With DFT (PBE), we obtain for hexagonal NaNbS2 [P6_3/mmc, no. 194] (biaxially strained by -1.2% in the (10-10) plane) a lattice constant c of 14.09 Å, a density of 4.214 g/cm³, a mean distance to the nearest neighbour of 2.572 Å, a shortest distance from Nb to its first shell of neighbours of 2.500 Å, a longest distance from Nb to its first shell of neighbours of 2.514 Å and a strain normal to the (10-10) plane of 0.661 %. Measurements on unstrained NaNbS2 (P63/mmc) find a = 3.336, c = 14.52 Å.